First-principles data

Task: estimate the r2SCAN+rVV10 result for natroaphthitalite (KNa3(SO4)2).
Answer: mass density 2.80 g/cc, energy above the convex hull of competing phases 18 meV atom⁻¹ and cohesive energy (E_coh) 4.39 eV atom⁻¹

Q: What does r2SCAN+rVV10 give for AgSn6As2P [R-3m]?
A: The mass density is 6.82 g/cc, the energy above the convex hull of competing phases is 91 meV atom⁻¹, the cohesive energy (E_coh) is 3.30 eV atom⁻¹ and the density of states at the Fermi level is 0.45 per eV per atom.

Task: estimate the r2SCAN result for tetragonal Ba(N3)Cl [I-4m2, #119].
Answer: mass density 3.07 g/cc, energy above the convex hull of competing phases 91 meV atom⁻¹ and cohesive energy (E_coh) 4.54 eV atom⁻¹

Q: What does r2SCAN give for antifluorite lithium telluride [Fm-3m, #225]?
A: The mass density is 3.40 g/cc, the energy above the convex hull of competing phases is -254 meV atom⁻¹ and the cohesive energy (E_coh) is 3.00 eV atom⁻¹.
Experiment gives it a density of 3.39 g/cm³ (fluorite, X-ray) and a cohesive energy of 2.97 eV per atom (heats of formation).

Q: What does r2SCAN+rVV10 give for tetragonal indium(I) tetrafluoroborate [P4/nmm, #129]?
A: The mass density is 3.82 g/cc, the energy above the convex hull of competing phases is 22 meV atom⁻¹ and the cohesive energy (E_coh) is 4.80 eV atom⁻¹.

Q: What does r2SCAN+D4 give for GaBr3 [P63/mmc]?
A: The mass density is 3.82 g/cc and the energy above the convex hull of competing phases is 287 meV atom⁻¹.
As measured, GaBr3 (orthorhombic) has a density of 3.69 g/cm³ (298 K).

Task: estimate the r2SCAN result for tetragonal barium tantalum oxynitride [P4mm, #99].
Answer: mass density 8.48 g/cc, energy above the convex hull of competing phases 48 meV atom⁻¹ and cohesive energy (E_coh) 6.70 eV atom⁻¹

Task: estimate the r2SCAN result for tetragonal MgPt2Ga2Ge [P-4m2, #115].
Answer: mass density 9.70 g/cc, energy above the convex hull of competing phases 15 meV atom⁻¹, cohesive energy (E_coh) 4.40 eV atom⁻¹ and density of states at the Fermi level 0.38 per eV per atom

Q: What does r2SCAN+rVV10 give for monoclinic Rb2HfSe3 [C2/c, #15]?
A: The mass density is 4.84 g/cc and the cohesive energy (E_coh) is 4.31 eV atom⁻¹.

Q: What does PBEsol give for hexagonal ThPtP [P-6m2, #187]?
A: The mass density is 12.80 g/cc and the density of states at the Fermi level is 0.66 per eV per atom.

Q: What does PBE+U give for monoclinic Li2CoF4 [C2/m, #12]?
A: The mass density is 2.94 g/cc.

Task: estimate the r2SCAN+rVV10 result for Na2SnF6 [P42/mnm].
Answer: mass density 3.69 g/cc, energy above the convex hull of competing phases -61 meV atom⁻¹ and cohesive energy (E_coh) 4.20 eV atom⁻¹
In experiments on Na2SnF6 (tetragonal), the density is 3.64 g/cm³.